DFT results

| compound | space group | method | computed direct band gap [eV] |
|---|---|---|---|
| C7H6FN3O4S2 | P1 | HSE06+D3(BJ) | 4.706 |